Relaxed structures from a DFT study of the gas-phase oxygen transfer PtCl2(CO)2 + N2O → PtOCl2(CO)2 + N2

They can include metastable forms and fragments. Learned potentials proposed many of the starting structures.

A free molecule (2 C, 2 Cl, 3 O and 1 Pt atoms, triplet), relaxed in ωB97X-D3(BJ):
8
pbc="F F F"
Pt -0.446 0.113 -0.342
C 0.113 -1.734 -0.064
O 0.463 -2.795 0.068
C 0.017 0.78 1.451
O 0.273 1.219 2.454
Cl -1.283 2.21 -0.701
Cl 1.976 0.582 -0.818
O -1.112 -0.374 -2.049

A free molecule (2 C, 2 Cl, 3 O and 1 Pt atoms, singlet), relaxed in ωB97X-D3(BJ):
8
pbc="F F F"
Pt 0.48 -0.226 -0.202
C -1.248 -1.074 0.201
O -2.208 -1.598 0.464
C -0.221 1.425 -0.965
O -0.605 2.396 -1.384
Cl 0.153 0.891 2.024
Cl 1.411 -2.193 0.487
O 2.239 0.379 -0.625
